ωB97M-V//ωB97X-D3(BJ) gives the gas-phase dissociation AlCl2(OPh)⁻ → AlCl(OPh) + Cl⁻ (remark: not checked against measurements) a dissociation energy at 0 K of 2.65 eV. LC-ωPBE-D3(BJ)/SMD//B3LYP-D4 predicts that wet-chemical oxidation by aqueous HO2⁻ of the Si-H bond in SiHF2-H (3 additional explicit water molecules, 1 M etchant, stepwise oxidation, alternative to the lowest pathway found) (remark: this method missed its lab check; rough, as a constrained structure stands in for a saddle) has a Gibbs energy barrier at 25 °C (largest rise from the reactants or any minimum reached first) of 104.7 kJ/mol.